Calculated properties

Q: What does HSE06 ΔSCF on r²SCAN geometries give for a N_{O}-Na_{i} pair in α-quartz silica (P3221) (charge 0, atom: Si with 1 N at 1.63 Å and 3 O at 1.65 Å, 1.6 Å from the defect) (remark: such values missed their lab check; the frozen core may make Si's shifts 10 to 20% too large)?
A: The Si 2p binding energy shift with respect to the pristine bulk is -1.40 eV.

Q: What does CCSD(T)//PBE0-D3(BJ) give for the gas-phase reaction Rh(MeCp)(C2H4)2 + H2 → RhH(C2H4)2 + MeCpH (remark: not checked against measurements; the saddle lies below the separated products; oxidative addition wasn't searched)?
A: The enthalpy of activation at 298 K (one step, relative to separated reactants) is 178.5 kJ mol⁻¹.

Q: What does LAK on r²SCAN geometries give for an O atom (bonded to 4 In; 3.79 Å from the defect) at an O vacancy holding one H (charge +1; as H on metal; the missing O was bonded to 2 In and 1 Zn; nearest metals Zn at 1.8 Å, In at 2.0 Å, In at 2.3 Å, In at 3.3 Å and Zn at 3.5 Å) in amorphous InGaZnO_x (In/Ga/Zn molar ratio 2/1/3) (remark: such values missed their lab check; a learned potential made the glass)?
A: The ¹⁷O quadrupole coupling constant (C_Q) is -1.58 MHz.

Q: What does HSE06 on r²SCAN geometries give for the APB on (110) in aluminum arsenide (F-43m) (after sliding sideways from the ideal structure, with 2×10²⁰ free electrons per cm³) (remark: not checked against measurements; the cell has little or no gap)?
A: The planar fault energy is 922 mJ/m².